Calculated properties

We ran transition-state theory on RPBE with r2SCAN+rVV10's prefactor on a single Ru adatom on bare TiC(100) (remark: the same calculation in r2SCAN+rVV10 missed its lab check on barriers) and found that its hopping rate per path in the easiest direction at 25 °C is 83000 s⁻¹, its hopping rate per path in the easiest direction at 100 °C is 3.1e+06 s⁻¹, its hopping rate per path in the easiest direction at 250 °C is 2e+08 s⁻¹ and its hopping rate per path in the easiest direction at 400 °C is 2e+09 s⁻¹. We ran transition-state theory on r2SCAN+rVV10 on an individual Ir adatom on Ru(0001) at +3% (tensile) in-plane biaxial strain (remark: not checked against measurements) and found that its hopping rate per path in the easiest direction at 25 °C is 25 s⁻¹, its hopping rate per path in the easiest direction at 100 °C is 4200 s⁻¹, its hopping rate per path in the easiest direction at 250 °C is 1.4e+06 s⁻¹ and its hopping rate per path in the easiest direction at 400 °C is 3.5e+07 s⁻¹. We ran transition-state theory on RPBE with r2SCAN+rVV10's prefactor on a single Cu adatom on the Ta(110) surface alloy with 25 at.% Au in the outermost layer (remark: not checked against measurements; the added element's arrangement is assumed) and found that its hopping rate per path in the easiest direction at 25 °C is 3000 s⁻¹, its hopping rate per path in the easiest direction at 100 °C is 180000 s⁻¹, its hopping rate per path in the easiest direction at 250 °C is 2e+07 s⁻¹ and its hopping rate per path in the easiest direction at 400 °C is 2.7e+08 s⁻¹. When a Si adatom on Co(0001) is calculated with transition-state theory on RPBE (remark: the same calculation in r2SCAN+rVV10 missed its lab check on barriers; only a scale, as the barrier is under 3 kT), the hopping rate per path in the easiest direction at 25 °C is 2.5e+11 s⁻¹, the hopping rate per path in the easiest direction at 100 °C is 4.1e+11 s⁻¹, the hopping rate per path in the easiest direction at 250 °C is 7.3e+11 s⁻¹ and the hopping rate per path in the easiest direction at 400 °C is 1e+12 s⁻¹. We ran transition-state theory on r2SCAN+rVV10 on an isolated Cu adatom on Cu(100) with 0.25 ML of Mg substituted into the surface layer (remark: not checked against measurements; the adatom is metastable, as it's lower once it enters or rearranges the surface; the added element's arrangement is assumed) and found that its hopping rate per path in the easiest direction at 25 °C is 560 s⁻¹, its hopping rate per path in the easiest direction at 100 °C is 62000 s⁻¹, its hopping rate per path in the easiest direction at 250 °C is 1.3e+07 s⁻¹ and its hopping rate per path in the easiest direction at 400 °C is 2.5e+08 s⁻¹. We ran transition-state theory on rev-vdW-DF2 with r2SCAN+rVV10's prefactor on F/graphene (single adatom) (remark: the same calculation in r2SCAN+rVV10 missed its lab check on barriers) and found that its hopping rate per path in the easiest direction at 25 °C is 6.3e+09 s⁻¹, its hopping rate per path in the easiest direction at 100 °C is 3.7e+10 s⁻¹, its hopping rate per path in the easiest direction at 250 °C is 2.9e+11 s⁻¹ and its hopping rate per path in the easiest direction at 400 °C is 9e+11 s⁻¹. When a single Al adatom on Mo(100) is calculated with transition-state theory on PBEsol (remark: the same calculation in r2SCAN+rVV10 missed its lab check on barriers), the hopping rate per path in the easiest direction at 25 °C is 1.1e-09 s⁻¹, the hopping rate per path in the easiest direction at 100 °C is 2.6e-05 s⁻¹, the hopping rate per path in the easiest direction at 250 °C is 2.5 s⁻¹ and the hopping rate per path in the easiest direction at 400 °C is 1500 s⁻¹. When a single Ru adatom on Au(111) is calculated with transition-state theory on r2SCAN+rVV10 (remark: this method missed its lab check on barriers), the hopping rate per path in the easiest direction at 25 °C is 8.6e+10 s⁻¹. When a lone W adatom on W(110) strained biaxially by −1.5% is calculated with transition-state theory on r2SCAN+rVV10 (remark: not checked against measurements), the hopping rate per path in the easiest direction at 25 °C is 0.00011 s⁻¹, the hopping rate per path in the easiest direction at 100 °C is 0.20 s⁻¹, the hopping rate per path in the easiest direction at 250 °C is 990 s⁻¹ and the hopping rate per path in the easiest direction at 400 °C is 110000 s⁻¹. When a Cl adatom on Pt(111) is calculated with transition-state theory on RPBE with r2SCAN+rVV10's prefactor (remark: the same calculation in r2SCAN+rVV10 missed its lab check on barriers; only a scale, as the barrier is under 3 kT), the hopping rate per path in the easiest direction at 400 °C is 6.1e+11 s⁻¹. We ran transition-state theory on RPBE with r2SCAN+rVV10's prefactor on a Cu adatom on Ir(111) (remark: the same calculation in r2SCAN+rVV10 missed its lab check on barriers; only a scale, as the barrier is under 3 kT) and found that its hopping rate per path in the easiest direction at 250 °C is 1.1e+11 s⁻¹ and its hopping rate per path in the easiest direction at 400 °C is 2.1e+11 s⁻¹. When a lone Ni adatom on H/Si(111) with every first-layer Si atom bearing one H is calculated with transition-state theory on rev-vdW-DF2 (remark: the same calculation in r2SCAN+rVV10 missed its lab check on barriers; the adatom is metastable, as it's lower once it enters or rearranges the surface; it lies within the top layers, so is no ordinary adatom; the prefactor is assumed, and may be tenfold off; only a scale, as the barrier is under 3 kT), the hopping rate per path in the easiest direction at 250 °C is 9.9e+11 s⁻¹ and the hopping rate per path in the easiest direction at 400 °C is 2.2e+12 s⁻¹. When a single Cu adatom on bare RuAl(110) is calculated with transition-state theory on rev-vdW-DF2 (remark: the same calculation in r2SCAN+rVV10 missed its lab check on barriers), the hopping rate per path in the easiest direction at 25 °C is 890000 s⁻¹, the hopping rate per path in the easiest direction at 100 °C is 1.4e+07 s⁻¹, the hopping rate per path in the easiest direction at 250 °C is 3.3e+08 s⁻¹ and the hopping rate per path in the easiest direction at 400 °C is 1.9e+09 s⁻¹. We ran transition-state theory on PBEsol on a single Mo adatom on one layer of pseudomorphic Co on Rh(111) (remark: not checked against measurements; the adatom is metastable, as it's lower once it enters or rearranges the surface; it's partly embedded in the top layer; the added element's arrangement is assumed) and found that its hopping rate per path in the easiest direction at 25 °C is 50 s⁻¹, its hopping rate per path in the easiest direction at 100 °C is 7600 s⁻¹, its hopping rate per path in the easiest direction at 250 °C is 2.3e+06 s⁻¹ and its hopping rate per path in the easiest direction at 400 °C is 5.4e+07 s⁻¹. We ran transition-state theory on PBEsol on a single Au adatom on monolayer MoS2 (remark: the same calculation in r2SCAN+rVV10 missed its lab check on barriers; the prefactor is assumed, and may be tenfold off; only a scale, as the barrier is under 3 kT) and found that its hopping rate per path in the easiest direction at 25 °C is 2.3e+12 s⁻¹, its hopping rate per path in the easiest direction at 100 °C is 3.6e+12 s⁻¹, its hopping rate per path in the easiest direction at 250 °C is 6.3e+12 s⁻¹ and its hopping rate per path in the easiest direction at 400 °C is 9.1e+12 s⁻¹. When a single Hf adatom on Hf(0001) is calculated with transition-state theory on RPBE with PBEsol's prefactor (remark: the same calculation in r2SCAN+rVV10 missed its lab check on barriers; the slab's magnetism may be an artefact; only a scale, as the barrier is under 3 kT), the hopping rate per path in the easiest direction at 25 °C is 7.5e+10 s⁻¹, the hopping rate per path in the easiest direction at 100 °C is 1.3e+11 s⁻¹, the hopping rate per path in the easiest direction at 250 °C is 2.3e+11 s⁻¹ and the hopping rate per path in the easiest direction at 400 °C is 3.3e+11 s⁻¹. When a H adatom on Ti(0001) is calculated with transition-state theory on PBEsol (remark: the same calculation in r2SCAN+rVV10 missed its lab check on barriers; the program warned about an electronic state), the hopping rate per path in the easiest direction at 25 °C is 1.5e+09 s⁻¹, the hopping rate per path in the easiest direction at 100 °C is 1e+10 s⁻¹, the hopping rate per path in the easiest direction at 250 °C is 8.7e+10 s⁻¹ and the hopping rate per path in the easiest direction at 400 °C is 2.9e+11 s⁻¹. When a B adatom on bare TiN(100) is calculated with transition-state theory on RPBE with r2SCAN+rVV10's prefactor (remark: the same calculation in r2SCAN+rVV10 missed its lab check on barriers), the hopping rate per path in the easiest direction at 25 °C is 5.2e-06 s⁻¹, the hopping rate per path in the easiest direction at 100 °C is 0.022 s⁻¹, the hopping rate per path in the easiest direction at 250 °C is 290 s⁻¹ and the hopping rate per path in the easiest direction at 400 °C is 58000 s⁻¹. We ran transition-state theory on PBEsol with r2SCAN+rVV10's prefactor on a single Mn adatom on bare AlN(10-10) (remark: the same calculation in r2SCAN+rVV10 missed its lab check on barriers) and found that its hopping rate per path in the easiest direction at 25 °C is 8.9e+06 s⁻¹, its hopping rate per path in the easiest direction at 100 °C is 1.1e+08 s⁻¹, its hopping rate per path in the easiest direction at 250 °C is 2e+09 s⁻¹ and its hopping rate per path in the easiest direction at 400 °C is 9.9e+09 s⁻¹. We ran transition-state theory on rev-vdW-DF2 with r2SCAN+rVV10's prefactor on an isolated Au adatom on the clean (010) surface of NiSi (space group Pnma, shortest axis b) (remark: the same calculation in r2SCAN+rVV10 missed its lab check on barriers; the thin slab distorts; the surface is metastable, as it has a lower form; only a scale, as the barrier is under 3 kT) and found that its hopping rate per path in the easiest direction at 400 °C is 1.3e+11 s⁻¹. When a lone Al adatom on Al(111) strained biaxially by +1.5% is calculated with transition-state theory on RPBE with r2SCAN+rVV10's prefactor (remark: not checked against measurements; only a scale, as the barrier is under 3 kT), the hopping rate per path in the easiest direction at 25 °C is 7.6e+11 s⁻¹, the hopping rate per path in the easiest direction at 100 °C is 1e+12 s⁻¹, the hopping rate per path in the easiest direction at 250 °C is 1.5e+12 s⁻¹ and the hopping rate per path in the easiest direction at 400 °C is 1.8e+12 s⁻¹. We ran transition-state theory on RPBE with rev-vdW-DF2's prefactor on an isolated C atom adsorbed on the bare Ta termination of θ-TaN(0001) (remark: the same calculation in r2SCAN+rVV10 missed its lab check on barriers) and found that its hopping rate per path in the easiest direction at 25 °C is 4300 s⁻¹, its hopping rate per path in the easiest direction at 100 °C is 320000 s⁻¹, its hopping rate per path in the easiest direction at 250 °C is 4.4e+07 s⁻¹ and its hopping rate per path in the easiest direction at 400 °C is 6.6e+08 s⁻¹.